First-principles data

crystal & symmetry & system & theory & remark & hole eff. mass (directional harmonic avg.) [m0] & observed \\
\hline
ordered GaP$_{0.875}$Sb$_{0.125}$ & Cm & +4.5% [010] uniaxial strain, lateral dimensions fixed & GLLB-SC & - & 0.244 & - \\
CdSnS$_2$ & R3m & [1$\bar{1}$00] axis strained uniaxially by -1.5% & LDA & doubtful: the gap is so narrow that the bands may be inverted & 0.210 & - \\
Al$_3$PAs$_2$ & P3m1 & sheared by +4.5% between the [11$\bar{2}$0] and [0001] axes & GLLB-SC & - & 0.329 & - \\
HfSi$_5$C$_6$ & P3m1 & - & PBEsol & - & 0.456 & - \\
gamma-CuI & F$\bar{4}$3m & - & rSCAN & - & 0.504 & hole mass = 1.4 m_e (from emission band temperature shift, exciton-electron collision emission) \\
CsNC & Amm2 & - & PBEsol & - & 1.804 & - \\
ordered Hf$_{0.25}$Zr$_{0.75}$O$_2$ & I$\bar{4}$2m & (110) plane strained biaxially by +1.5%, remaining dimensions unchanged & r2SCAN & doubtful & 1.300 & - \\
YLuSi$_2$O$_7$ & C2/m & - & r2SCAN & - & 2.630 & - \\